CuKF₆ in R-3m, No. 166 was studied in DFT (r2SCAN), where its Cu–F nearest-neighbor distance equals 1.76 Å and its K–F nearest-neighbor distance equals 2.95 Å.